BaSrLaSc2AlO8 (Pc, no. 7); derived from the RPA on formation and cohesion (on r2SCAN's orbitals); formation energy per oxygen atom in the random phase approximation -6.20 eV
BaLaYHfO6 (P21, no. 4); derived from the RPA on formation and cohesion (on r2SCAN's orbitals); formation energy per oxygen atom in the random phase approximation -6.16 eV